AsCu3F12 (Im-3m), (100) surface, terminated by 2 F over F
functional: DFT-r2SCAN
remark: The work function lies outside the usual range, so it may be wrong
E_vac − EF: 9.6 eV

B6BrK3O10 (R3m), native Br interstitial
functional: DFT-HSE06
E(1+/0) - E_VBM: 2.06 eV
donor ionization energy (1+/0): 4.59 eV
acceptor ionization energy (0/1−): 2.91 eV
E_CBM - E(0/1−): 3.74 eV

LiS2Sb (R-3), (13-44) surface, terminated by 0.333333 Li (out of LiS2Sb) over Li0.666667SbS2 (out of LiS2Sb) and LiS2Sb, from the bulk band edges
functional: DFT-HSE06
E_vac − E_VBM: 5.5 eV

Th2FeB10 (Pbam), (100) surface, ending in B over Fe
functional: DFT-r2SCAN
E_vac − EF: 4.9 eV